First-principles data

According to r²SCAN, calcium gold silicide (Ca3Au2Si4) (C2/m) has a mean Ca Bader volume of 14.0 Å3, a mean Au Bader volume of 30.4 Å3 and a mean Si Bader volume of 22.8 Å3. At the r²SCAN level, Cr2Ni3Rh4 (C2/m) shows a Rh–Rh nearest-neighbor distance of 2.56 Å, a dNN(Ni–Rh) of 2.57 Å and a dNN(Cr–Rh) of 2.58 Å. According to r²SCAN, lanthanum gallium germanide (La4GaGe2) (I-42d) has a number of electrons in occupied 5d states per La atom of 2.0, an occupied La 5d band center relative to the Fermi level of -1.52 eV, a number of electrons in occupied 4f states per La atom of 0.1, an occupied La 4f band center relative to the Fermi level of -0.86 eV, a number of electrons in occupied 4s states per Ga atom of 1.2 and an occupied Ga 4s band center relative to the Fermi level of -5.49 eV. According to r2SCAN+rVV10, rubidium cerium yttrium selenide (Rb4Ce3YSe8) (R-3m) has a volume of 32.2 Å³ per atom.